Crystal & System & Method & Remark & Increase in I$_{IR}$ per cell, reported as one line of the same peak amplitude [km/mol] \\
\hline
low-cristobalite SiO$_2$(101) (single-silanol coverage: 4.9 nm⁻²) & gain peak (mostly the umbrella of CH3 bonded to Al; the lower in wavenumber of 2 such) in the infrared difference spectrum (after less before, reacting groups only, field normal to the surface, 20 cm-1 line width) of the step O-SiMe3* + [AlMe2(OiPr)]2 → O-Al2Me3(OiPr)2* + SiMe4 (earlier: SiMe3(NMe2) binds at O-H and loses NMe2 as HNMe2), 1.6 nm² cell & r²SCAN+rVV10 & not checked against measurements; the product may have lower forms & 17 \\